Compound	System	Theory	Remark	Electric quadrupole interaction constant C_Q(⁶⁷Zn) [MHz]
glassy InGaZnO4	Zn atom (bonded to 4 O; 2.86 Å from the defect) at an O vacancy holding one H (charge -1; as H on metal; the missing O was bonded to 3 In and 1 Zn; nearest metals In at 2.1 Å, Zn at 2.3 Å, In at 2.5 Å, In at 2.8 Å and Ga at 3.0 Å)	HSE06 on r2SCAN geometries	such values missed their lab check; a learned potential made the glass; it may ionize in a larger cell; metals trap two of the electrons, and in HSE06 such forms are almost never as stable as charge +1; includes a lasting rearrangement of the glass	18.6